Simulation summary

At the DFT-HSE06 level, a neutral V interstitial in SrVZnF6 [P312] (27-atom cell) shows a theoretical widest gap near the Fermi level of 2.828 eV, a theoretical gap between filled and empty levels of 2.828 eV, a net spin moment of the cell of 12 μB and a largest spin moment on one atom of 2.428 μB.